DFT results

Q: What does transition-state theory on rev-vdW-DF2//r2SCAN+rVV10 give for tetrakis(dimethylamido)molybdenum adsorbed on a full inhibitor layer of aniline (bound by aniline → C6H6N* + ½ H2; 4.5 per nm²) on TiN(100) (clean surface) (1.78 nm² surface unit cell, gas-phase pressure of 10 Pa) (remark: not checked against measurements; its electronic state is in doubt; with estimated vibrations)?
A: The log10 θ_eq of the intact molecule at 250 °C, neglecting reactions is -9.6.

Q: What does HSE06 on r2SCAN+rVV10 geometries give for La substituting for Hf at the 180° domain wall on (010) in ferroelectric orthorhombic (Pca2_1) Hf0.5Zr0.5O2 (with tetragonal displacements inverted across the wall and no slip of the polar layers, giving local Pbca order, alternating cation planes normal to c, charge state -1, defect occupying (0, 0, 0) in reduced coordinates of the nonpolar parent, 53 Å² of wall per defect, wall motion taking oxygen across the cation plane) (remark: not checked against measurements)?
A: The E_b of the pristine domain wall (same wall area) is 0.849 eV.

Q: What does a collision-limit estimate on r2SCAN-D4//PBE0-D3(BJ) give for the gas-phase reaction Rh(C5Me5)(cod) → Rh(cod) + C5Me5 (cod: 1,5-cyclooctadiene) (remark: not checked against measurements)?
A: The log10 of the upper limit to the high-pressure-limit rate constant (s⁻¹) at 200 °C is -19.2, the log10 of the upper limit to the high-pressure-limit rate constant (s⁻¹) at 300 °C is -12.0 and the log10 of the upper limit to the high-pressure-limit rate constant (s⁻¹) at 400 °C is -7.1.

Q: What does r2SCAN give for AuAl2 (Fm-3m) (fluorite-type structure, in tension along [111], other stresses relaxed)?
A: The tensile stress (true) at 15% extension is 15.7 GPa, the tensile stress (true) at 17.5% extension is 16.9 GPa, the tensile stress (true) at 20% extension is 17.6 GPa, the tensile stress (true) at 22.5% extension is 17.8 GPa, the tensile stress (true) at 25% extension is 17.5 GPa and the tensile stress (true) at 27.5% extension is 16.4 GPa.

Task: estimate the harmonic transition-state theory on rev-vdW-DF2 result for the HN(CH3)2* → CH3NHCH2* + H* step on the Ni-terminated δ-Ni2Si(100) slab (axes b < a < c) (remark: this method missed its lab check on barriers).
Answer: 200 °C forward rate constant, log10(k/s⁻¹) 2.9, 300 °C forward rate constant, log10(k/s⁻¹) 4.5, 400 °C forward rate constant, log10(k/s⁻¹) 5.7, base-10 logarithm of the per-site reverse rate constant in s⁻¹ at 300 °C and unit coverages 8.6 and log10 of the reactive sticking coefficient at 300 °C -0.2

Q: What does CCSD(T)//ωB97X-D3(BJ) give for the gas-phase dissociative electron attachment e⁻ + Zr(NH2)(NMe2) → Zr(NH2) + NMe2⁻ (remark: not checked against measurements; a ground state's spin is unsure)?
A: The thermochemical reaction threshold ΔE(0 K) is 3.29 eV.

Q: What does r2SCAN-D4//ωB97X-D3(BJ) give for the gas-phase dissociative ionization e⁻ + SiH(OEt)3 → SiH(OEt)2⁺ + OEt + 2 e⁻ (remark: not checked against measurements; a structure keeps a stray imaginary mode)?
A: The thermochemical reaction threshold ΔE(0 K) is 11.14 eV.

Q: What does LAK on r2SCAN geometries give for a Zn atom (bonded to 4 O; 2.35 Å from the defect) at interstitial H (charge +1; as a hydroxyl; nearest metals Zn at 2.3 Å, Zn at 2.4 Å, In at 2.4 Å, Zn at 2.4 Å and In at 2.8 Å) in amorphous ternary oxide containing indium and zinc in a mole ratio of 1 to 2 (remark: such values missed their lab check; a learned potential made the glass)?
A: The QCC C_Q for Zn-67 is 24.0 MHz.